Computed values

formula; space group; system; method; theoretical energy gap [eV]; observed
CdHgZnTe3; Imm2; (100) surface, 6.7 Å film; HSE06@PBE; 1.87; -
InAlN2; P3m1; -; HSE06@PBE; 1.72; Al0.5In0.5N (alloy, wurtzite, P63mc): optical gap 2.56 eV (film, sputtered on sapphire, degenerate n-type 10^20-10^21 cm-3, Burstein-Moss shifted)